Calculations on a 2D form of MgP2TiS6 (C2) (2 layers thick) with PBE+D3(BJ) (remark: not the ground state) yield a mean distance to the nearest neighbour of 2.158 Å, a height between the outermost atoms of 9.479 Å and a mean spacing of the layers of 6.293 Å.
With DFT-PBE, we obtain for the (110) face of MgZnO2 (P4/mmm) (6.4 Å thick film) a mean distance to the nearest neighbour of 2.130 Å, a distance between the film's outermost nuclei of 4.394 Å and a shortest distance between two atoms of 2.102 Å.
Calculations on the (010) face of orthorhombic ZnSb (Pbca) (7.7 Å thick film) with DFT-PBEsol yield a mean distance to the nearest neighbour of 2.571 Å, a distance between the film's outermost nuclei of 5.711 Å and a shortest distance between two atoms of 2.537 Å.
Calculations on a film, in (111) orientation, of Al3Co (≈11 Å thick, Al → In substitution at the outermost Al sites) with DFT (LDA) yield a mean distance to the nearest neighbour of 2.515 Å, a height between the outermost atoms of 9.549 Å and a distance from a replaced site to the nearest atom of the rest of the film of 2.718 Å.
Calculations on the (010) surface of CrWB2 (Amm2) (4.5 Å film) with DFT (LDA) (remark: doubtful) yield a mean distance to the nearest neighbour of 1.957 Å, a distance between the film's outermost nuclei of 2.921 Å and a shortest distance between two atoms of 1.738 Å.
Calculations on a 2D form of CuSnO2 (P4mm) (1L) with PBE+D3(BJ) yield a mean distance to the nearest neighbour of 2.019 Å, a height between the outermost atoms of 1.550 Å and a lattice constant a of 3.817 Å.
With DFT-PBE, we obtain for a film, in (11-20) orientation, of In2SbBi (t_film ≈ 7 Å, surface ∥ parent {110}_cubic, outermost Bi → As) a mean distance to the nearest neighbour of 2.803 Å, a height between the outermost atoms of 5.168 Å and a distance from a replaced site to the nearest atom of the rest of the film of 2.714 Å.
With DFT-PBE, we obtain for the (001) face of γ-LiFeO2 (8.4 Å thick film) (remark: not the ground state) a mean distance to the nearest neighbour of 2.011 Å, a distance between the film's outermost nuclei of 6.531 Å and a shortest distance between two atoms of 2.000 Å.
With PBE+D3(BJ), we obtain for a 2D form of WMoTe4 (Pm) (1L) a mean distance to the nearest neighbour of 2.740 Å, a height between the outermost atoms of 4.164 Å, a lattice constant a of 3.436 Å and a lattice constant b of 6.288 Å.
Calculations on a 2D form of HfZrSe2Te2 (P2/m) (4 layers thick) with PBE+D3(BJ) yield a mean distance to the nearest neighbour of 2.741 Å, a height between the outermost atoms of 23.02 Å and a mean spacing of the layers of 6.426 Å.
With PBE+D3(BJ), we obtain for a 2D form of VSSe (P63mc) (1L) (remark: doubtful) a mean distance to the nearest neighbour of 2.382 Å, a height between the outermost atoms of 3.060 Å and a lattice constant a of 3.213 Å.
Calculations on a 2D form of InGaSe2 (Cm) (2 layers thick) with PBE+D3(BJ) yield a mean distance to the nearest neighbour of 2.535 Å, a height between the outermost atoms of 13.49 Å and a mean spacing of the layers of 8.172 Å.
Calculations on the (010) face of VCr3B3C (Amm2) (7.3 Å thick film) with DFT-PBEsol (remark: doubtful) yield a mean distance to the nearest neighbour of 1.899 Å, a distance between the film's outermost nuclei of 5.963 Å and a shortest distance between two atoms of 1.587 Å.
Calculations on the (100) face of Cd5S3Se2 (I-4m2) (4.2 Å thick film) with DFT-r2SCAN yield a mean distance to the nearest neighbour of 2.502 Å, a distance between the film's outermost nuclei of 3.015 Å and a shortest distance between two atoms of 2.463 Å.
Calculations on the (100) face of MgZnHgTe3 (Imm2) (6.7 Å thick film) with DFT-PBEsol yield a mean distance to the nearest neighbour of 2.685 Å, a distance between the film's outermost nuclei of 5.076 Å and a shortest distance between two atoms of 2.593 Å.
With DFT-PBE, we obtain for the (100) face of RuB2-type OsB2 (4.3 Å thick film) a mean distance to the nearest neighbour of 1.880 Å, a distance between the film's outermost nuclei of 2.768 Å and a shortest distance between two atoms of 1.720 Å.
With DFT-PBEsol, we obtain for the (010) face of oP10-FeB4 (13.2 Å thick film) a mean distance to the nearest neighbour of 1.745 Å, a distance between the film's outermost nuclei of 12.60 Å and a shortest distance between two atoms of 1.636 Å.
Calculations on the (100) surface of Nb5V2 (C2/m) (4.6 Å film) with DFT-PBEsol yield a mean distance to the nearest neighbour of 2.453 Å, a distance between the film's outermost nuclei of 3.491 Å and a shortest distance between two atoms of 2.341 Å.
With DFT-PBE, we obtain for the (100) face of HfCoNiSi2 (I-4m2) (3.7 Å thick film) a mean distance to the nearest neighbour of 2.261 Å, a distance between the film's outermost nuclei of 3.002 Å and a shortest distance between two atoms of 2.209 Å.
With DFT (LDA), we obtain for the (010) face of TaNbN2 (Imm2) (7.2 Å thick film) a mean distance to the nearest neighbour of 2.083 Å, a distance between the film's outermost nuclei of 5.694 Å and a shortest distance between two atoms of 1.965 Å.
Calculations on the (0001) face of AlGaO3 (R-3) (8.8 Å thick film) with DFT-PBEsol yield a mean distance to the nearest neighbour of 1.855 Å, a distance between the film's outermost nuclei of 6.869 Å and a shortest distance between two atoms of 1.775 Å.
Calculations on a sheet of rhombohedral Bi2Se3 (R-3m) (3 layers) with PBE+D3(BJ) yield a mean distance to the nearest neighbour of 2.903 Å, a height between the outermost atoms of 26.03 Å and a mean spacing of the layers of 9.510 Å.
With DFT-PBEsol, we obtain for the (010) surface of Ge2N2O (Cmc21) (8.7 Å film) a mean distance to the nearest neighbour of 1.772 Å, a distance between the film's outermost nuclei of 7.295 Å and a shortest distance between two atoms of 1.721 Å.
With DFT-r2SCAN, we obtain for the (110) face of antifluorite Rb2Se (11.5 Å thick film) a mean distance to the nearest neighbour of 3.405 Å, a distance between the film's outermost nuclei of 8.529 Å and a shortest distance between two atoms of 3.382 Å.
Calculations on a film, in (001) orientation, of MgO (≈10 Å thick, Mg → Ni substitution at the outermost Mg sites) with DFT-PBEsol yield a mean distance to the nearest neighbour of 2.069 Å, a height between the outermost atoms of 8.409 Å and a distance from a replaced site to the nearest atom of the rest of the film of 2.057 Å.
Calculations on a 2D form of ScSbSe2Te (R3m) (3 layers thick) with PBE+D3(BJ) yield a mean distance to the nearest neighbour of 2.799 Å, a height between the outermost atoms of 25.98 Å and a mean spacing of the layers of 9.598 Å.
Calculations on a 2D form of Si2AsP with DFT-PBE yield a mean distance to the nearest neighbour of 2.326 Å, a height between the outermost atoms of 4.799 Å, a lattice constant a of 3.617 Å, a lattice constant b of 20.96 Å and a mean distance from Si to its 4 nearest neighbours of 2.351 Å.
Calculations on the (001) face of TiIrSi2 (P21/m) (12.0 Å thick film) with DFT-r2SCAN yield a mean distance to the nearest neighbour of 2.413 Å, a distance between the film's outermost nuclei of 11.32 Å and a shortest distance between two atoms of 2.365 Å.
With DFT-PBE, we obtain for the (100) face of VNbO4 (I-4m2) (5.8 Å thick film) a mean distance to the nearest neighbour of 1.891 Å, a distance between the film's outermost nuclei of 4.779 Å and a shortest distance between two atoms of 1.766 Å.
Calculations on the (001) face of epsilon-FeSi-type NiSi (4.5 Å thick film) with DFT-r2SCAN yield a mean distance to the nearest neighbour of 2.271 Å, a distance between the film's outermost nuclei of 2.819 Å and a shortest distance between two atoms of 2.253 Å.
With DFT (LDA), we obtain for the (111) face of fluorite-type CoSi2 (6.1 Å thick film) a mean distance to the nearest neighbour of 2.264 Å, a distance between the film's outermost nuclei of 4.396 Å and a shortest distance between two atoms of 2.258 Å.
Calculations on the (10-10) surface of TiPdGe (P-62m) (15.4 Å film) with DFT-PBE yield a mean distance to the nearest neighbour of 2.572 Å, a distance between the film's outermost nuclei of 14.08 Å and a shortest distance between two atoms of 2.450 Å.